Computed values

Hf3O3N2 (Cm, No. 8), Mn dopant on a Hf site, lattice site 2a (0.73 0 0.88), growth environment most favourable for its incorporation by r2SCAN with HSE06 band edges → E_form at the VBM (q = +3) 0.19 eV, E_form at the VBM (q = +2) 0.68 eV, E_form at the VBM (q = +1) 1.25 eV
BaAl4O7 (Pnma, No. 62), Eu dopant on a Ba site, at the allowed chemical potentials that minimize its formation energy by r2SCAN with HSE06 band edges → E_form at the VBM (q = +1) -1.63 eV, E_form at the VBM (q = 0) 0.75 eV
Nb2O5 (P1, No. 1), W dopant on a Nb site, lattice site 1a (0.71 0.47 0.0), growth environment most favourable for its incorporation by r2SCAN with HSE06 band edges (remark: further charges may be stable) → E_form at the VBM (q = +1) -2.87 eV, E_form at the VBM (q = 0) 0.17 eV
Zr3O3N2 (Cm, No. 8), missing O atom, lattice site 2a (0.9 0 0.55), growth environment most favourable for its incorporation by r2SCAN with HSE06 band edges (remark: further charges may be stable) → E_form at the VBM (q = +1) -0.55 eV